Computed values

We ran BEEF-vdW on rescaled rev-vdW-DF2 geometries on Zn-substituted C54-TiSi2(131) (one Ti site, 4.6 Å below the Si/Ti-terminated surface) (axes a < b < c) (remark: the same calculation in rev-vdW-DF2 missed its lab check on pure metals) and found that its substitution energy E_sub (Zn on the Ti site, elemental solid reference states) is 3.15 eV.
We ran RPBE on rescaled rev-vdW-DF2 geometries on the Rh(110) slab with a single Nb-for-Rh substitution at 1.2 Å depth (remark: the same calculation in rev-vdW-DF2 missed its lab check on pure metals) and found that its substitution energy E_sub (Nb on the Rh site, elemental solid reference states) is -2.10 eV and its segregation energy E_seg with respect to the same type of site at a depth of 5.2 Å (negative if this site is favoured) is -0.22 eV.
We ran RPBE on rescaled rev-vdW-DF2 geometries on the TaSi2(10-12) slab with one Sc atom substituted at the Ta site 3.3 Å below its Si-terminated surface (remark: the same calculation in rev-vdW-DF2 missed its lab check on pure metals) and found that its substitution energy E_sub (Sc on the Ta site, elemental solid reference states) is 0.35 eV and its segregation energy E_seg with respect to the same type of site at a depth of 4.2 Å (negative if this site is favoured) is -0.17 eV.
We ran RPBE on rescaled rev-vdW-DF2 geometries on one Sc dopant at a first-layer W lattice site of the W(100) slab (remark: the same calculation in rev-vdW-DF2 missed its lab check on pure metals) and found that its substitution energy E_sub (Sc on the W site, elemental solid reference states) is -1.92 eV and its segregation energy E_seg with respect to the same type of site at a depth of 4.6 Å (negative if this site is favoured) is -2.70 eV.
We ran PBEsol on r2SCAN geometries on substitutional Be on the Mo site in amorphous Mo2C (mean over sites) (remark: not checked against measurements; a learned potential made the glass) and found that its E_sub with μ_Be and μ_Mo set to the bulk elements is 0.33 eV.
When Nb on W's site in amorphous W39Si23N38 (mean over sites) is calculated with PBEsol on r2SCAN geometries (remark: not checked against measurements; a learned potential made the glass), the E_sub with μ_Nb and μ_W set to the bulk elements is -1.22 eV.
We ran rev-vdW-DF2 on substitutional Ru at a top-layer Al site of the Al-terminated NiAl(100) surface (remark: this method missed its lab check on pure metals; the clean slab may be magnetic) and found that its substitution energy E_sub (Ru on the Al site, elemental solid reference states) is 0.89 eV.
We ran DFT-r2SCAN on Pt on Ta's site in amorphous Ru50Ta50 (mean over sites) (remark: not checked against measurements; a learned potential made the glass; only 2 sites gave a value) and found that its E_sub with μ_Pt and μ_Ta set to the bulk elements is -0.38 eV.
We ran BEEF-vdW on rescaled rev-vdW-DF2 geometries on the Br_Si defect 0.7 Å beneath the Si/Ti-terminated (210) surface of TiSi (axes b < c < a, Br relaxes off the site) (remark: the same calculation in rev-vdW-DF2 missed its lab check on pure metals) and found that its E_sub (Br from HBr(g) − ½H2(g), Si to Si(s)) is 0.31 eV and its segregation energy E_seg with respect to the same type of site at a depth of 5.0 Å (negative if this site is favoured) is -3.09 eV.
When La on Ni's site in amorphous Ni50Zr50 (mean over sites) is calculated with PBEsol on r2SCAN geometries (remark: not checked against measurements; a learned potential made the glass; only 2 sites gave a value), the E_sub with μ_La and μ_Ni set to the bulk elements is 2.45 eV.
We ran DFT-r2SCAN on In on Ta's site in amorphous Ta75Si25 (mean over sites) (remark: not checked against measurements; a learned potential made the glass) and found that its E_sub with μ_In and μ_Ta set to the bulk elements is 1.29 eV.
We ran r2SCAN+rVV10 on rescaled rev-vdW-DF2 geometries on one Ir atom replacing one Si atom 4.4 Å under the Si-terminated (112) face of MoSi2 in its tetragonal form (remark: the same calculation in rev-vdW-DF2 missed its lab check on pure metals) and found that its substitution energy E_sub (Ir on the Si site, elemental solid reference states) is 2.90 eV.